[r2SCAN] ZnInGaO4 (#160), beryllium incorporated on the gallium sublattice: Q_Bader(Be), q = +1 = 1.77 e, Q_Bader(Be), q = -1 = 1.77 e
[r2SCAN] 3C-SiC (F-43m), Be on Si's site: Q_Bader(Be), q = -1 = 1.67 e, Q_Bader(Be), q = -2 = 1.67 e